Calculated properties

missing Si atom close to the Al2O3/Si(001) heterointerface, 1.8 Å into the Si from interface 2, the lower (001) face of Si against Al2O3, at a site bonded to 4 Si | HISS (remark: one site in one model; shallow levels aren't counted; a nearby site is lower; a lower state of another sort isn't counted; the defect moves or rebonds away from this site; includes a wider rearrangement of the stack; the carrier is trapped on other atoms nearby) | stable charge with the Fermi level at the VBM of Si: 0.00 e | stable charge with the Fermi level at the CBM of Si: -1 e
amorphous SiO2 with 4.1 OH groups/nm², F atom (in F3Nb; bonded to Nb; one of 3 alike) of the adsorbed product of the step O-H* + O-NbF4* → (O)2NbF3* + HF (earlier: NbF5 monomer binds at O-H and loses F as HF), surface coverage 0.69 nm⁻² | r²SCAN+rVV10 (remark: one small patch, and a learned potential made the glass; the surface is metastable, as it has a lower form; the product may have lower forms) | bond length F-Nb: 1.90 Å | height above the adsorbate-free surface's top heavy atom: -1.5 Å